Calculated properties

Compound & Space group & Functional & Formation energy from the elements [eV/atom] \\
\hline
Al$_{2}$Si$_{3}$O$_{10}$H$_{2}$ & P1 & r2SCAN+D4 & -2.8 \\
V$_{2}$LiO$_{4}$ & P4$_{1}$ & r2SCAN+U & -2.5 \\
CdNi$_{3}$B & Pm$\bar{3}$m & r2SCAN & -0.1 \\
D022 Pd$_{3}$V & - & PBE & -0.3 \\
K$_{3}$NaS$_{2}$O$_{8}$ & P$\bar{3}$m1 & r2SCAN & -2.0 \\
Si$_{7}$B & I$\bar{4}$2m & PBE & 0.1 \\
AlLuO$_{3}$ & Ia$\bar{3}$ & HSE06 & -3.4 \\
ReMn$_{2}$MgO$_{6}$ & R3 & PBE+U & -2.2 \\
AlTcB & Cmcm & r2SCAN & -0.4 \\
RbCaBrCl2 & P4mm & r2SCAN+rVV10 & -2.5 \\
RuTi$_{2}$H$_{2}$ & I4/mmm & r2SCAN & -0.6 \\
MgK$_{2}$F$_{4}$ & I4/mmm & HSE06 & -3.2 \\
quadruple perovskite CaCu3Mn4O12 & Im-3 & r2SCAN & -1.8 \\
Mn4CuAu & P4/mmm & r2SCAN & -0.2 \\
YNaB$_{2}$C$_{6}$ & P$\bar{6}$m2 & r2SCAN & -0.1 \\
Pt$_{2}$Sr & P6/mmm & PBE & -0.8 \\